DFT results

[r2SCAN] Hf2ZrTiO8 (Cmmm): volume = 12.0 Å³ per atom